Compound	Space group	Case	Functional	Remark	Largest ratio of power factor to scattering time at 300 K [×10¹⁰ W/(m K² s)]	Largest ratio of power factor to scattering time at 600 K [×10¹⁰ W/(m K² s)]	Largest ratio of power factor to scattering time at 900 K [×10¹⁰ W/(m K² s)]
BaMg2Al2N4	#8	holes	HSE06+SOC	-	10	29	44
zirconium molybdate	#15	holes	r2SCAN+SOC	-	14	18	18
rock-salt tin telluride	-	electrons	HSE06+SOC	-	35	140	280
sulfur	#154	electrons	r2SCAN+SOC	-	13	26	37
Ca4Sb2Te	I-42d	holes	HSE06+SOC	-	3.4	10	17
HgCd3Se4	P-43m	electrons	r2SCAN+SOC	The undoped crystal's own electrons and holes change the coefficient by 10 μV/K or more up to 10¹⁸ per cm³ at 900 K, and the second set's often at heavier doping and lower temperature too. Those values hang on the gap, and on giving electrons and holes the same relaxation time. r2SCAN usually makes a gap too narrow. HSE06 gives these bands a gap of 0.94 eV	0.93	2.6	4.9
HfTi2Pd4As4	Pm	electrons	r2SCAN+SOC	The undoped crystal's own electrons and holes change the coefficient by 10 μV/K or more up to 10²¹ per cm³ at 300 K, up to 10²¹ at 600 K and up to 10²¹ at 900 K, and the second set's often at heavier doping and lower temperature too. Those values, of which some even have their sign reversed, hang on the overlap, and on giving electrons and holes the same relaxation time. r2SCAN can close a real gap. HSE06 gives these bands no gap	3.0	2.7	0.36
SrAg2SiSe2S2	#5	electrons	HSE06+SOC	-	2.1	7.4	16